formula, case, theory, remark, result
amorphous Si3N4 with 4.3 NH2 and 4.3 NH per nm², "bis(cyclopentadienyl)ruthenium adsorbed, 1.16 nm² cell", transition-state theory on ωB97M-V//r²SCAN+rVV10, not checked against measurements; one patch of a glass that a learned potential made; the slab has a lower form, Arrhenius E_des for intact molecular desorption at 250 °C 0.78 eV; log10 of the first-order rate constant for molecular desorption in s⁻¹ at 150 °C 7.2; log10 of the first-order rate constant for molecular desorption in s⁻¹ at 250 °C 9.0; log10 of the first-order rate constant for molecular desorption in s⁻¹ at 350 °C 10.2; log10 of the first-order rate constant for molecular desorption in s⁻¹ at 450 °C 11.0
methylated amorphous SiO₂ with 2.8 × 10¹⁴ Si-CH₃/cm² and 1.4 × 10¹⁴ OH/cm² (SiOCH model), "1,2-ethanedithiol adsorbed, slab cell with a surface area of 1.45 nm²", transition-state theory on r²SCAN+rVV10, not checked against measurements; one patch of a glass that a learned potential made; the slab may have a lower form, Arrhenius E_des for intact molecular desorption at 250 °C 0.68 eV; log10 of the frequency factor for molecular desorption in s⁻¹ at 250 °C 16.3; log10 of the first-order rate constant for molecular desorption in s⁻¹ at 150 °C 8.2; log10 of the first-order rate constant for molecular desorption in s⁻¹ at 250 °C 9.8; log10 of the first-order rate constant for molecular desorption in s⁻¹ at 350 °C 10.8; log10 of the first-order rate constant for molecular desorption in s⁻¹ at 450 °C 11.5
bare Mo(110), "tricarbonyl(trimethylenemethane)ruthenium adsorbed on a full inhibitor layer of 3-hexyne (bound by hexyne → C6H9* + ½ H2; 3.3 per nm²), less one molecule per cell,, 1.54 nm² cell", transition-state theory on r²SCAN+rVV10, not checked against measurements; with estimated vibrations, Arrhenius E_des for intact molecular desorption at 250 °C 1.99 eV; log10 of the frequency factor for molecular desorption in s⁻¹ at 250 °C 20.0; log10 of the first-order rate constant for molecular desorption in s⁻¹ at 150 °C -3.7; log10 of the first-order rate constant for molecular desorption in s⁻¹ at 250 °C 0.9; log10 of the first-order rate constant for molecular desorption in s⁻¹ at 350 °C 3.9
a-HfO₂ with a surface OH coverage of 6.7 per nm², "bis(ethylcyclopentadienyl)ruthenium adsorbed, slab cell with a surface area of 1.19 nm²", transition-state theory on rev-vdW-DF2//r²SCAN+rVV10, not checked against measurements; crowded by its periodic images; one patch of a glass that a learned potential made, Arrhenius E_des for intact molecular desorption at 250 °C 1.05 eV; log10 of the first-order rate constant for molecular desorption in s⁻¹ at 150 °C 5.0; log10 of the first-order rate constant for molecular desorption in s⁻¹ at 250 °C 7.5; log10 of the first-order rate constant for molecular desorption in s⁻¹ at 350 °C 9.1; log10 of the first-order rate constant for molecular desorption in s⁻¹ at 450 °C 10.2